Compound & Space group & Method & Result \\
\hline
Ag$_2$Al$_2$TeS$_3$ & C2, no. 5 & r2SCAN meta-GGA & √⟨u²⟩ per Cartesian component for Ag at 298 K 0.174 Å; √⟨u²⟩ per Cartesian component for Al at 298 K 0.106 Å; √⟨u²⟩ per Cartesian component for Te at 298 K 0.119 Å; √⟨u²⟩ per Cartesian component for S at 298 K 0.114 Å \\
Li2ZnGeSe4 & Pc & r2SCAN meta-GGA & √⟨u²⟩ per Cartesian component for Li at 298 K 0.156 Å; √⟨u²⟩ per Cartesian component for Zn at 298 K 0.125 Å; √⟨u²⟩ per Cartesian component for Ge at 298 K 0.103 Å; √⟨u²⟩ per Cartesian component for Se at 298 K 0.117 Å \\
ScTi$_2$O$_5$ & Cc, no. 9 & r²SCAN+U & √⟨u²⟩ per Cartesian component for Sc at 298 K 0.067 Å; √⟨u²⟩ per Cartesian component for Ti at 298 K 0.063 Å; √⟨u²⟩ per Cartesian component for O at 298 K 0.074 Å \\
In$_3$CrF$_6$ & R$\bar{3}$, no. 148 & r²SCAN+U & √⟨u²⟩ per Cartesian component for In at 298 K 0.186 Å; √⟨u²⟩ per Cartesian component for Cr at 298 K 0.124 Å; √⟨u²⟩ per Cartesian component for F at 298 K 0.167 Å \\